| Compound | Theory | Remark | Jump rate per path over the step edge to the lower terrace at 25 °C [s⁻¹] | Jump rate per path over the step edge to the lower terrace at 100 °C [s⁻¹] | Jump rate per path over the step edge to the lower terrace at 250 °C [s⁻¹] | Jump rate per path over the step edge to the lower terrace at 400 °C [s⁻¹] |
|---|---|---|---|---|---|---|
| a single Fe adatom at an A step (with a square microfacet) of Pt(111) | transition-state theory on r2SCAN+rVV10 with PBEsol's prefactor | this method missed its lab check on barriers; the slab's magnetism may be an artefact | 320 | 32000 | 6.3e+06 | 1.2e+08 |